DFT results

Q: What does r²SCAN give for CuAg3 (space group Pm-3m, #221) (remark: doubtful)?
A: The mean Fermi velocity is 10.41 10⁵ m/s.